Simulation summary

crystal & space group & system & functional & remark & electron effective mass [m_0] \\
\hline
Mg3CdSe2Te2 & R3m & - & DFT (PBEsol) & - & 0.14 \\
Ba$_{4}$Zn$_{2}$BiAsSb$_{2}$ & Pm & - & r2SCAN meta-GGA & - & 0.43 \\
LaAlWO$_{6}$ & P312 & - & r2SCAN meta-GGA & - & 1.27 \\
Rb6Au4BrCl & I4/mmm & - & r²SCAN+SOC & - & 0.35 \\
Ca$_{3}$Ta$_{2}$O$_{8}$ & C2/m & - & TASK & - & 1.02 \\
K$_{2}$Mg$_{2}$AsP & P2$_{1}$/m & 2:2 superlattice & rMGGAC & - & 0.27 \\
In$_{3}$Al$_{4}$As$_{7}$ & R3m & - & DFT (PBEsol) & - & 0.05 \\
Ba$_{3}$SrO$_{8}$ & Immm & - & r2SCAN meta-GGA & - & 0.60 \\
RbLiGeF$_{6}$ & P312 & - & r2SCAN meta-GGA & - & 0.66 \\
Zn$_{2}$SnGeN$_{4}$ & I$\bar{4}$ & - & HSE06 hybrid DFT & - & 0.16 \\
CsKPbF$_{6}$ & P3m1 & - & HISS & - & 0.92 \\
Cd2Be4S5Se & R3m & - & r²SCAN+D3(BJ) & - & 0.40 \\
Cs$_{3}$RbN$_{6}$Cl$_{2}$ & P4 & - & r2SCAN meta-GGA & - & 0.79 \\
Li$_{2}$ZrGeN$_{2}$O$_{2}$ & Pmm2 & - & DFT (PBEsol) & - & 0.30 \\
PbSi$_{4}$C$_{5}$ & I$\bar{4}$ & - & HLE17 & doubtful & 0.38 \\
Sc$_{2}$SiGeSe$_{6}$ & R3 & - & HSE06+D3(BJ) & - & 0.71 \\